DFT results

When PdPbS<sub>4</sub> (space group P2/m, #10) is calculated with rev-vdW-DF2, the enthalpy of formation is -0.2 eV/atom. We ran r²SCAN on Pd<sub>5</sub>Ag<sub>2</sub>Te (space group I4mm, #107) and found that its enthalpy of formation is -0.2 eV/atom.